DFT results

Calculations on Fe1 Gd1 Pd6 in Fm-3m with r2SCAN yield an enthalpy of formation of -0.5 eV per atom.
Calculations on Au2InSb in P-6m2 with r2SCAN yield an enthalpy of formation of -0.2 eV per atom.
With HSE06, we obtain for Cu2 Ge1 O3 in C2/m an enthalpy of formation of -1.0 eV per atom.
With HSEsol, we obtain for Ge2 Si1 in P43212 an enthalpy of formation of 0.2 eV per atom.
Calculations on Mo1 N3 Re4 in P63/mmc with r2SCAN yield an enthalpy of formation of -0.2 eV per atom.
With r2SCAN, we obtain for Al2 Ba3 Hg1 O5 Te1 in P213 an enthalpy of formation of -2.7 eV per atom.
Calculations on IrTe2 (iridium ditelluride) in C2/m with vdW-DF-cx yield an enthalpy of formation of -0.2 eV per atom.
Calculations on Bi2 Pt3 Sb1 in P63/mmc with r²SCAN+rVV10 yield an enthalpy of formation of -0.3 eV per atom.